When Li$_3$TaSSe$_3$ [R3m] is calculated with DFT-PBEsol, the long-wavelength refractive index (mean over directions) is 1.836 and the birefringence (extraordinary less ordinary index) is -0.031.
When zinc-blende AlP [F-43m] (-1.5% biaxial strain in the (111) plane) is calculated with DFT-r2SCAN, the long-wavelength refractive index (mean over directions) is 2.705 and the birefringence (extraordinary less ordinary index) is 0.022. Measurements on unstrained AlP (zincblende, F-43m) find a refractive index of 3 (298 K).
We ran DFT-PBEsol on InAl$_2$P$_2$As [Cm] and found that its long-wavelength refractive index (mean over directions) is 3.099.
When Sc3GaAl2N6 [P-3m1] is calculated with DFT-PBEsol, the long-wavelength refractive index (mean over directions) is 2.889.
When matlockite-type BaFI [P4/nmm] is calculated with DFT-PBEsol, the long-wavelength refractive index (mean over directions) is 1.971 and the birefringence (extraordinary less ordinary index) is -0.049.
When SiO$_2$ (silicon(IV) oxide) [P6$_3$22] (+2.25% shear strain between [11-20] and [1-100]) is calculated with DFT-PBEsol, the long-wavelength refractive index (mean over directions) is 1.476. In experiments on unstrained SiO2 (quartz, P3121), the refractive index is 1.553 (at 589.3 nm, 293 K).
We ran DFT-PBEsol on Sr$_2$CaO$_3$ [P$\bar{3}$m1] and found that its long-wavelength refractive index (mean over directions) is 1.974 and its birefringence (extraordinary less ordinary index) is 0.002.
We ran DFT-PBEsol on Na$_2$SrS$_2$ [P$\bar{3}$m1] and found that its long-wavelength refractive index (mean over directions) is 2.018 and its birefringence (extraordinary less ordinary index) is -0.034.